Computed values

1. splitting of CHCO* into co-products CH* and CO* on the (100) face of rhodium: rev-vdW-DF2 (remark: this method missed its lab check) reaction barrier measured from the adsorbed reactant 0.30 eV
2. the reaction Si3H8* → SiH3SiH2* + SiH3* on Ni/Si-terminated NiSi(111) precovered with 1.3 iPr-amd per nm², 1.54 nm² cell, iPr-amd: N,N'-diisopropylacetamidinate: harmonic transition-state theory on r2SCAN+rVV10//rev-vdW-DF2 (remark: the same calculation in rev-vdW-DF2 missed its lab check on clean surfaces' barriers; an adsorbed state may be short-lived; only a state on top of the layer, and a chemisorbed one may have been missed; it may split as it lands; the layer rearranges into a higher form than its reference, and a lower one may exist) log10 of the forward rate coefficient in s⁻¹ at 200 °C 9.9, log10 of the forward rate coefficient in s⁻¹ at 300 °C 10.1, log10 of the forward rate coefficient in s⁻¹ at 400 °C 10.2
3. Y,Ce-codoped polar orthorhombic (Pca2_1) HfO2 with Y on 6.25% and Ce on 3.12% of the cation sites and compensating vacancies on 1.56% of the O sites, 0 GPa, Hf29Y2CeO63 quasirandom supercell, single configuration, single domain, 1-axis on the long axis, 3-axis on the polarization vector as defined from cubic fluorite: r2SCAN (remark: not checked against measurements) piezoelectric stress coefficient e33 -1.21 C/m², piezoelectric stress coefficient e31 -1.56 C/m², piezoelectric stress coefficient e32 -1.41 C/m², piezoelectric stress coefficient e15 -0.22 C/m², piezoelectric stress coefficient e24 0.59 C/m²
4. 4H-SiC [P63mc], F on C's site next to Sc on Si's site, 4H polytype, charge +1, spin 1/2, on the hexagonal site of C and the quasi-cubic site of Si, about Cs symmetry, nucleus: Si with 4 C at 1.87 to 1.90 Å, 2.92 Å from the atom with the most spin, mean of 2 alike: HSE06 net spin within the atom's Voronoi cell 0.018 electrons, s contribution to the site's PAW-sphere spin magnetisation 0.003 electrons, net p-electron spin within the atom's projector augmented-wave sphere 0.005 electrons, d contribution to the site's PAW-sphere spin magnetisation 0.004 electrons